Relaxed structures from a DFT study of interstitial Fe in GeSi3 (P-4m2)

They can include metastable forms and reference structures, such as a clean host or a free molecule. Learned potentials proposed many of the starting structures, and made any amorphous part.

A periodic cell (FeGe12Si36, charge +1, atomic moments summing to 2.8 μB), relaxed in r2SCAN with forces of up to 0.10 eV/Å left:
49
Lattice="-3.8855 -7.7711 -5.4926 3.8855 -7.7711 5.4926 -7.7711 3.8855 5.4926" pbc="T T T"
Si -5.82 -5.863 -2.783
Si -1.949 -9.715 -2.742
Si -1.954 -5.826 -2.737
Si -1.942 -11.654 -1.404
Si -5.832 -7.774 -1.393
Si -1.938 -7.778 -1.404
Si -5.833 -3.957 -1.41
Si -1.923 -3.874 -1.412
Ge -0.01 -11.653 0.011
Ge -3.878 -11.649 0.005
Ge -3.878 -7.776 0.002
Ge -0.007 -7.774 0.01
Ge -7.794 -3.93 0.003
Ge -3.863 -3.921 -0.008
Si 0.011 -13.602 1.383
Si -3.888 -9.714 1.418
Si -0.004 -9.713 1.417
Si -7.771 -5.847 1.42
Si -3.904 -5.843 1.405
Si 0.019 -5.829 1.391
Si -7.775 -1.954 1.414
Si -3.882 -1.943 1.412
Si 0.006 -1.943 1.394
Si 1.943 -9.712 2.746
Si -1.937 -5.781 2.702
Si -5.833 -9.708 2.75
Si -1.944 -9.709 2.779
Si -5.829 -5.831 2.758
Si 1.947 -5.824 2.751
Si -5.825 -1.948 2.783
Si -1.927 -1.941 2.751
Si -5.837 -11.651 4.075
Si -5.843 -7.773 4.089
Si 1.958 -7.775 4.073
Si -1.935 -7.69 4.072
Si -5.832 -3.903 4.101
Si -1.943 -3.88 4.102
Si -5.826 0.012 4.091
Fe -1.949 -9.712 5.446
Ge -3.897 -7.738 5.489
Ge 0.024 -7.74 5.483
Ge -3.888 -3.884 5.5
Ge -7.765 0.002 5.498
Ge -3.889 -0.004 5.501
Ge -7.768 3.881 5.493
Si -3.881 -5.821 6.906
Si -0.013 -5.818 6.896
Si -3.885 -1.945 6.895
Si -1.943 -5.826 8.246
